Computed values

r2SCAN meta-GGA gives the (11-1) surface of ZrHfO4 (space group P2_1/c) (outermost layer O, subsurface HfZrO2) a position of filled surface states above the valence band edge of 0.23 eV, an E_CBM − ESS (lowest unoccupied surface state) of 0.32 eV and a mean in-plane tensile surface stress of 0.9 N/m.
r2SCAN meta-GGA predicts that the (110) surface of melilite-type ZnCa2Si2O7 (outermost layer a half layer of Zn, subsurface 2 O) has a position of filled surface states above the valence band edge of 0.73 eV, an E_CBM − ESS (lowest unoccupied surface state) of 0.15 eV and a mean in-plane tensile surface stress of 0.8 N/m.
r2SCAN+U gives the (110) surface of TiVF6 (space group Fm-3m) (ending in 2 F over TiVF2) a position of filled surface states above the valence band edge of 0.13 eV and a mean in-plane tensile surface stress of -0.2 N/m.
r2SCAN+U predicts that the (010) surface of Sr2Ni(PO4)2 (space group P21/c) (ending in Sr over O) has a position of filled surface states above the valence band edge of 0.14 eV, an E_CBM − ESS (lowest unoccupied surface state) of 0.49 eV and a mean in-plane tensile surface stress of 0.4 N/m.